zirconium diboride (ZrB2) [P6/mmm] (AlB2-type structure, in tension along [0001], other stresses relaxed) was studied in r2SCAN, where its shortest Zr–B bond length at peak stress among bonds present in the unstrained crystal equals 2.91 Å, its largest separation of initially neighbouring zirconium and boron atoms at the highest stress reached equals 2.91 Å, its d_min(B–B) at peak stress (neighbor pairs of the unstrained lattice) equals 1.77 Å and its longest B–B bond length at peak stress (bonds as defined in the unstrained crystal) equals 1.77 Å. The C_O–Ti_Hf complex in HZO (HfZrO4) [Pc] (polar orthorhombic phase, Hf and Zr in alternate (001) planes, charge -1, spin 1/2, on the O site with 2 Hf and 1 Zr at a mean 2.11 Å, about C1 symmetry, nucleus: Hf with 6 O at 2.04 to 2.27 Å and 1 C at 2.25 Å, 2.25 Å from the atom with the most spin) was studied in PBEsol on HSE06 geometries (remark: hardly checked against measurements for such a metal; this charge is never the stable one; the isotropic part lacks core polarization), where its A_iso(¹⁷⁷Hf) equals -4.35 MHz and its ¹⁷⁷Hf anisotropic hyperfine parameter b (A∥ = a + 2b) equals 0.78 MHz. Within r2SCAN+rVV10 on r2SCAN geometries, the recoil ejection of F from the surface of (100) surface of aluminum, initially bare, with 25.1 fluorine atoms added per square nanometer (kick along the outward normal to the F atom, which has 2 F-Al bonds to the surface and is outermost, 1.27 nm² cell at 0 K) (remark: the same calculation in r2SCAN missed its lab check on differences between elements' cohesive energies) is found to have an energy to remove a neutral F atom to infinity without relaxation of 7.98 eV. cyclo[C(CHCH2)CHCHCHCH]* + O* → cyclo[C(CHCH)CHCHCHCH]* + OH* on Rh(100) was studied in harmonic transition-state theory on r2SCAN+rVV10//rev-vdW-DF2 (remark: the same calculation in rev-vdW-DF2 missed its lab check on barriers), where its log10 of the forward rate constant in site⁻¹ s⁻¹ at 200 °C and unit coverages equals 0.6, its log10 of the forward rate constant in site⁻¹ s⁻¹ at 300 °C and unit coverages equals 2.7, its log10 of the forward rate constant in site⁻¹ s⁻¹ at 400 °C and unit coverages equals 4.2 and its common logarithm of the rate constant of the back reaction in s⁻¹ per site, at 300 °C and unit coverages equals 2.8. gaseous MgCp2(NH3) (name: amminebis(cyclopentadienyl)magnesium) was studied in B2GP-PLYP-D3(BJ)//ωB97X-D3(BJ) (remark: not checked against measurements), where its IE_v equals 7.37 eV and its AIE equals 7.15 eV. Within RPBE on r2SCAN+rVV10 geometries, a shorted capacitor of wurtzite Al0.86B0.14N (0001) between WSi2(110) electrodes (8 cation planes thick, ordered alloy with zigzag chains of the rarer cation, tetragonal WSi2 strained to fit the film, single domain) (remark: not checked against measurements; an interface reacted) is found to have a normal component of the electric field within the film (negative if directed against the polarisation) of -2.7 MV/cm. Within r2SCAN, Tl-substituted Si3Ge (P-4m2, 3.12% of Ge atoms replaced, dopant density 3.8×10²⁰ cm⁻³) (ordered alloy, periodic array of neutral dopants, at the undoped r2SCAN lattice, no spin-orbit coupling) (remark: not checked against measurements) is found to have a valence band edge shift due to doping (lowest split component) of -0.366 eV, a spectral weight w of the lowest-lying state split from the VB edge of 21 %, a shift caused by doping in the second lowest of the levels split from the top of the valence band of 0.159 eV and a spectral weight of the second-lowest sublevel of the split valence band edge of 78 %. Within PBEsol, S substituting for Mo at a ⟨100⟩ edge dislocation in molybdenum (Mo) [Im-3m] (Burgers vector ⟨100⟩, line along ⟨011⟩, glide plane (011), one defect per 8.9 Å of line) is found to have a nearest-neighbor distance of S at the dislocation core of 2.39 Å, a Löwdin Q(S), core site of 0.08 e, a distance from the dislocation core center to the most stable site of 1.6 Å and an excess Voronoi volume of its most stable site in the clean dislocation core of -6.2 %. Within r2SCAN+rVV10, planar-constrained hexagonal h-ZnO with 16.7% of the cations replaced by Li and 16.7% by In (stress-free, one quasi-random Zn32Li8In8O48 cell) is found to have an average Bader charge of Zn of 1.30 e, an average Bader charge of Li of 0.90 e, an average Bader charge of In of 1.87 e and an average Bader charge of O of -1.33 e. Within r2SCAN+rVV10, the reaction Si-O + NH3 → Si-NH2 + H-O of one molecule with one Si-O bond in densified amorphous SiO2 (at one 1.62 Å bond picked as typical, with the attacked Si bonded to 4 O, and the leaving O to 2 Si at an angle of 137° to the bond) (remark: barely checked against measurements; the glass is a bond-switching model; probably about 0.2 eV too low, to judge by coupled cluster on molecules; the attacked bond doesn't fully break) is found to have an energy of the transition state with respect to the separated reactants (free molecule and glass) of 2.31 eV. The B_Mg–Ga_Mg complex in rock-salt magnesium oxide (charge 0, Cs symmetry, local vibrational mode: the 2nd highest of 3) was studied in PBEsol at r2SCAN's lattice (remark: its lab check passed, but had no case like this), where its vibrational frequency in the harmonic approximation equals 1043 cm-1. Within PBEsol ΔSCF on r2SCAN+rVV10 geometries, a C atom (bonded to 2 H and 2 C) of intact adsorbed EtCOOH on bare Ge(100) slab with p(2×2) dimer buckling (coverage 0.78 per nm²) (remark: not checked against measurements; less sure, as electrons probably drifted into a level that the hole pulls down) is found to have a core-level C 1s binding-energy shift (relative to C bonded to 2 H and 2 C in gaseous EtCOOH) of -0.61 eV. Li on Ga's site next to Sc on Ga's site in wurtzite GaN [P63mc] (charge -2, Cs symmetry, local vibrational mode: the 2nd highest of 9, mostly of atoms other than the defect's Li) was studied in RPBE at r2SCAN's lattice (remark: may lie within the host's longitudinal optical band), where its vibrational frequency in the harmonic approximation equals 740 cm-1. Within ωB97M-V//r2SCAN+rVV10, the reaction Al(CH3COO)* + F* + CH3COOH(g) → Al(CH3COO)2* + HF(g) at the added Al atom (originally bonded to 5 F) on α-AlF3(01-12) carrying one AlF3 adspecies (1.92 nm² cell) (remark: not checked against measurements; a state may be metastable) is found to have a reaction energy for uptake of the ligand of -0.95 eV. The Hf_Al–Si_Al complex in α-alumina (charge -1, spin 1/2, about C3 symmetry, nucleus: Al with 6 O at 1.84 to 1.99 Å, 3.23 Å from the atom with the most spin, mean of 3 alike) was studied in HSE06 (remark: this charge is never the stable one; the isotropic part lacks core polarization), where its isotropic ²⁷Al HFCC equals -3.81 MHz and its ²⁷Al dipolar hyperfine coupling b (A∥ = a_iso + 2b) equals 0.54 MHz. Within r2SCAN, the Al_C–Ge_C complex in carbon (C) [Fd-3m] (in its lowest form at each charge) (remark: the pair may not be bound) is found to have a relaxation volume of the defect with charge -1, electron chemical potential at the VBM of 21.2 Å^3, a trace of the relaxation volume tensor for q = -1, EF at the CBM of 20.3 Å^3, a change in formation energy per unit tensile biaxial strain in the (001) plane for charge state -1 with the Fermi level at the valence band maximum of -1063 meV/%, a dE_f/dε for uniaxial stress ∥ [110] (ε > 0 in tension, q = -1, EF = E_VBM, min. over orientations) of -567 meV/% and a max. dE_f/dε over orientations (uniaxial stress ∥ [110], tensile ε > 0, q = -1, EF = E_VBM) of -483 meV/%. Within r2SCAN with HSE06 band edges, interstitial Mg in ZrSiO4 [I41/amd] (with the pure elements as reservoirs) (remark: a lower state may be missing; not checked against measurements) is found to have an E_form (EF at midgap) of -0.51 eV and a preferred defect charge q with the electron chemical potential at mid-gap of 2 e. Within RPBE, a cluster of 4 Ni atoms on W(110) precovered with 0.5 ML of O at threefold sites in a (2×1) pattern (lowest form found, unreacted with the surface) (remark: the same calculation in r2SCAN+rVV10 missed its lab check; a larger cell may hold a lower, longer shape; rests on an intact structure that is metastable against reacting with the surface; a cluster reacted with the surface in this method) is found to have a cluster binding energy per atom vs. separated adatoms on the surface (positive = bound) of -0.03 eV, a dissociation energy for loss of one atom as an isolated adatom of -0.56 eV, an energy per metal atom referenced to the bulk phase of the metal of 0.74 eV, a binding energy per atom relative to free atoms (positive = bound) of 3.39 eV and a reaction energy for dissociation into adsorbed fragments of 2 and 2 atoms of -0.44 eV. the aqueous Sn(OH)3-OSn(OH)3 + H3PO4 reaction (Sn–O cleavage, SnO2 cluster model) (2 further explicit waters, etchant at 1 mol/L, a path on which the metal first binds the new group) was studied in ωB97M-V/SMD//B3LYP-D4 (remark: this method missed its lab check; rough, as its top isn't a saddle; the metal has fewer neighbors than in many solids, so may react far more easily than its film; the metal may hold too few waters; ωB97M-V's barriers on metals are below measured ones; forms with a further bridge, which can be much lower, were left out), where its overall free-energy barrier ΔG‡ (25 °C, largest climb from the reactants or any earlier minimum) equals 52.0 kJ/mol and its log10 of the per-bond transition state theory rate in s⁻¹ at 25 °C in 1 M etchant equals 3.7. Within harmonic transition-state theory on RPBE//rev-vdW-DF2, the reaction Ru(C2H5)Cp(CO)2* → Ru(C2H4)Cp(CO)2* + H* on Ru(10-11) (remark: the barrier may be far too high, as the path may not begin at the reactant's lowest pose) is found to have a base-10 logarithm of the forward reaction rate constant in s⁻¹ at 200 °C of 4.6, a base-10 logarithm of the forward reaction rate constant in s⁻¹ at 300 °C of 6.1 and a base-10 logarithm of the forward reaction rate constant in s⁻¹ at 400 °C of 7.1. lithium fluoride (LiF) [Fm-3m] (in shear on (111) along [11-2], other stresses relaxed) was studied in r2SCAN (remark: past the first instability in r2SCAN), where its shear stress (true) at 21% applied shear strain equals 9.97 GPa, its shear stress (true) at 24.5% applied shear strain equals 10.9 GPa, its shear stress (true) at 28% applied shear strain equals 11.5 GPa, its shear stress (true) at 31.5% applied shear strain equals 12.1 GPa, its shear stress (true) at 35% applied shear strain equals 12.3 GPa and its shear stress (true) at 38.5% applied shear strain equals 12.6 GPa. Within HSE06 ΔSCF, an O atom (bonded to 1 Hf at 2.07 Å and 3 In at 2.15 to 2.41 Å; bonded to the added Hf; 2.4 Å into the bixbyite In2O3 from the interface) at Hf on In's site with added H (charge +2; 3.6 Å into the bixbyite In2O3 from the interface) in a stack of amorphous Al2O3 film on bixbyite-phase In2O3(001) (remark: atoms' shifts narrowly missed their lab check; one small model of the interface) is found to have an O 1s core-level shift relative to the same atom in the defect-free structure of 0.94 eV. Within optB88-vdW//rev-vdW-DF2, COOH* ⟶ CO2* + H* on the Si-terminated ZrSi2(021) surface (c < a < b) (remark: not checked against measurements) is found to have a reaction energy with each species adsorbed separately of -0.29 eV. A surface Cu atom (bonded to 8 Cu, and to Cl of the adsorbate; 0.1 Å above the adsorbate-free surface's top heavy atom; one of 3 alike) beside reacted HCl (split into Cl (on Cu) and H (on Cu)) on bare Cu(100) (coverage 0.99 per nm²) was studied in r2SCAN+rVV10 (remark: other products may be lower), where its shortest Cu–Cu bond length equals 2.47 Å, its length of the longest copper–copper bond equals 2.59 Å and its length of the Cu-Cl bond to the adsorbed species equals 2.45 Å.